Computed values

theta-Al2O3 (C2/m), F on O's site, charge 0, spin 1/2, on the O site with 3 Al at a mean 1.79 Å, about Cs symmetry, nucleus: Al with 6 O at 1.87 to 2.00 Å, 3.35 Å from the atom with the most spin, mean of 2 alike / DD-PBE0 on HSE06 geometries (remark: this charge is never the stable one) / e²qQ/h of ²⁷Al -2.93 MHz / atomic spin population (Voronoi partitioning) 0.004 electrons
wurtzite AlN (P63mc), interstitial N, charge -2, spin 1/2, about Cs symmetry, nucleus: Al with 5 N at 1.90 to 1.99 Å, 1.9 Å from the atom with the most spin, mean of 2 alike / DD-PBE0 on HSE06 geometries (remark: this charge is never the stable one) / e²qQ/h of ²⁷Al 7.18 MHz / atomic spin population (Voronoi partitioning) -0.002 electrons